| Compound | Symmetry | Case | Method | Spin density integrated over the atom's Voronoi cell [electrons] |
|---|---|---|---|---|
| baddeleyite-type HfO<sub>2</sub> | - | La<sub>Hf</sub>-Li<sub>i</sub> pair, charge +2, spin 1, about C1 symmetry, nucleus: La with 7 O at 2.29 to 2.44 Å, part of the defect, 2.38 Å from the atom with the most spin | PBEsol on HSE06 geometries | 0.046 |
| 3C-SiC | F-43m | Sc<sub>Si</sub> center, 3C polytype, charge 0, spin 1/2, about C3v symmetry, nucleus: Si with 4 C at 1.88 Å, 4.53 Å from the atom with the most spin, mean of 3 alike | DD-PBE0 on HSE06 geometries | 0.008 |